Calculated properties

r²SCAN+D3(BJ) predicts that the (100) surface of ZrTiO4 (I-4m2) (3.9 Å film) has a conduction band minimum below the vacuum level of 3.42 eV.

GGA-PBE predicts that the (110) facet of rock-salt baria (Fm-3m) (slab thickness = 9.9 Å) has a mean nearest-neighbour (NN) spacing of 2.646 Å, a film thickness t from the outermost nuclear positions of 7.770 Å and a min. internuclear distance of 2.582 Å.

GGA-PBE gives the (010) facet of MnCoP (Pnma) (slab thickness = 6.9 Å) a mean nearest-neighbour (NN) spacing of 2.252 Å, a film thickness t from the outermost nuclear positions of 5.322 Å and a min. internuclear distance of 2.170 Å.

GGA-PBEsol predicts that a 2D sheet of Sb2SeTe2 (at an in-plane biaxial strain of +0.75%) has an a-axis length of 4.189 Å and a thickness excluding van der Waals radii of 7.168 Å.